Simulation summary

When SrAg2GeS4 [I-42m] (temperature: 300, bands: hse06, doping: 19) is calculated with Boltzmann transport with scattering in proportion to the density of states (r2SCAN's bands fitted to HSE06's, with spin-orbit coupling), the S (ne = 10¹⁹ cm⁻³, T = 300 K, τ⁻¹ ∝ DOS) is -94 uV/K and the S (p = 10¹⁹ cm⁻³, T = 300 K, 1/τ ∝ DOS) is 168 uV/K.
We ran Boltzmann transport with scattering in proportion to the density of states (r2SCAN's bands fitted to HSE06's, with spin-orbit coupling) on pyrite-type CdSe₂ (temperature: 300, bands: hse06, doping: 19) and found that its S (ne = 10¹⁹ cm⁻³, T = 300 K, τ⁻¹ ∝ DOS) is -309 uV/K and its S (p = 10¹⁹ cm⁻³, T = 300 K, 1/τ ∝ DOS) is 284 uV/K.